Ca3Ir2Zn3 (space group Cmcm), (001) surface, 22.2 Å film / HISS / work function: 3.76 eV
CoNbRu, film with its surfaces parallel to the (11-20) planes, approx. thickness 8 Å, Cu instead of the outermost Co / optPBE-vdW / work function: 5.02 eV
(100) Nb2Pt5Rh5 surface (space group C2/m, No. 12), 5.2-Å-thick slab / DFT-PBEsol / work function: 4.77 eV
(001) GeIrTi surface (space group Pnma, No. 62), 3.7-Å-thick slab / DFT-r2SCAN / work function: 3.62 eV
(100) AlAs2B surface (space group P-4m2, No. 115), 9.1-Å-thick slab / DFT-PBEsol / work function: 4.71 eV
(100) AsOY surface (space group Imm2, No. 44), 7.8-Å-thick slab / DFT-HSE06 / work function: 3.42 eV
(11-20) Al4CuNi2 surface (space group R-3m, No. 166), 4.1-Å-thick slab / DFT-PBEsol / work function: 4.67 eV
(110) Ni3RuY4 surface (space group P4/mmm, No. 123), 4.7-Å-thick slab / SOGGA / work function: 3.03 eV
(10-10) IrNi5 surface (space group P-62m, No. 189), 7.5-Å-thick slab / HSE03 (remark: doubtful) / work function: 4.08 eV
NpI3 (space group P63/m), (0001) surface, 9.1 Å film / optPBE-vdW (remark: not the ground state; doubtful) / work function: 4.82 eV
Ta6W5Ru (space group Immm), (001) surface, 13.6 Å film / DFT-PBEsol / work function: 4.81 eV
(11-20) AuFeO6Sr2 surface (space group R-3, No. 148), 11.2-Å-thick slab / DFT-r2SCAN (remark: not the ground state; doubtful) / work function: 6.06 eV
Y2PtAg (space group P4/mmm), (110) surface, 5.0 Å film / r2SCAN+SOC / work function: 3.09 eV
(110) AgO8Pd4 surface (space group C2/m, No. 12), 5.2-Å-thick slab / DFT-r2SCAN / work function: 6.26 eV
(110) AuPt3Zn4 surface (space group P4/mmm, No. 123), 4.0-Å-thick slab / WC / work function: 4.46 eV
(100) As2Ir2Sr surface (space group I4/mmm, No. 139), 6.1-Å-thick slab / DFT-r2SCAN / work function: 4.19 eV
(001) InTa4 surface (space group I4/m, No. 87), 5.2-Å-thick slab / WC / work function: 3.77 eV
Ba2AgCu (space group R3m), (11-20) surface, 4.6 Å film / DFT-HSE06 (remark: doubtful) / work function: 2.55 eV
(100) Ba2S2Se2Ta surface (space group I4/mmm, No. 139), 11.9-Å-thick slab / HSEsol / work function: 3.33 eV
(100) Al5Ni2Zr surface (space group I4/mmm, No. 139), 4.0-Å-thick slab / DFT-r2SCAN / work function: 4.33 eV
(100) Au4Ba3 surface (space group Immm, No. 71), 10.9-Å-thick slab / r2SCAN+D3(BJ) / work function: 2.89 eV
(110) CoMgSc2 surface (space group P4/mmm, No. 123), 8.8-Å-thick slab / DFT-HSE06 / work function: 3.57 eV
(110) Au3Bi2Sn2 surface (space group C2/m, No. 12), 12.1-Å-thick slab / DFT-HSE06 / work function: 4.46 eV
Hf2Se5Te3Ti2 (space group Pm, No. 6), two-dimensional crystal, layer number N = 1 / DFT-r2SCAN / work function: 5.08 eV
(11-20) Au3Sr surface (space group R-3m, No. 166), 7.0-Å-thick slab / vdW-DF3-opt1 / work function: 4.26 eV
rock-salt GaTe (space group Fm-3m), (001) surface, 17.4 Å film / DFT (LDA) / work function: 4.76 eV
Ti3MoPt (space group Cmcm), (001) surface, 6.6 Å film / DFT-HSE06 / work function: 4.54 eV
(11-20) Al5Ga surface (space group P-6m2, No. 187), 5.7-Å-thick slab / DFT-PBEsol / work function: 4.04 eV
(010) Ba2PtSi surface (space group Amm2, No. 38), 7.5-Å-thick slab / DFT-r2SCAN / work function: 3.05 eV
(010) Al2Cu2Ni surface (space group Cm, No. 8), 5.3-Å-thick slab / DFT-r2SCAN / work function: 4.44 eV
LaMgY, film with its surfaces parallel to the (100) planes, approx. thickness 8 Å, Cd instead of the outermost Mg / HSE12s+SOC / work function: 3.12 eV
(110) AlIrRuZr surface (space group F-43m, No. 216), 8.8-Å-thick slab / DFT-PBEsol / work function: 4.35 eV